Simulation summary

DFT (r2SCAN) run on Si (elemental silicon) (Fd-3m), periodically ordered alloy containing 1 Sn_Si per 16 Si lattice sites, F-43m Si15Sn cell, zero net charge, (111)[11-2] shear deformation with all other strains free to relax finished: strain normal to the shear plane at 1.4% shear strain = 0.0 %, strain normal to the shear plane at 3.5% shear strain = 0.0 %, strain normal to the shear plane at 7% shear strain = 0.1 %, strain normal to the shear plane at 10.5% shear strain = 0.1 %, strain normal to the shear plane at 14% shear strain = 0.2 %, strain normal to the shear plane at 17.5% shear strain = 0.1 %
DFT (r2SCAN) run on TaN (tantalum mononitride) (P-6m2), WC-type, (10-11)[-12-10] shear, other stress components relaxed finished: strain normal to the shear plane at 21% shear strain = 3.5 %
DFT (r2SCAN) run on ZrB2 (zirconium boride) (P6/mmm), AlB2-type, (11-22)[11-2-3] shear, other stress components relaxed (remark: past the first instability in r2SCAN) finished: strain normal to the shear plane at 21% shear strain = 0.2 %, strain normal to the shear plane at 24.5% shear strain = 0.5 %, strain normal to the shear plane at 28% shear strain = 0.9 %, strain normal to the shear plane at 31.5% shear strain = 1.6 %, strain normal to the shear plane at 35% shear strain = 2.5 %, strain normal to the shear plane at 38.5% shear strain = 3.5 %
DFT (r2SCAN) run on AlN (aluminium nitride) (P63mc), wurtzite-type, pure shear stress on (0001) along [1-100] added to a fixed isotropic tension of 2 GPa, cell otherwise relaxed, stress and strain taken from the prestressed state finished: strain normal to the shear plane at 21% shear strain = 1.6 %, strain normal to the shear plane at 24.5% shear strain = 1.9 %, strain normal to the shear plane at 28% shear strain = 2.0 %, strain normal to the shear plane at 29.6% shear strain = 2.1 %, strain normal to the shear plane at 31.5% shear strain = 2.2 %, strain normal to the shear plane at 35% shear strain = 2.2 %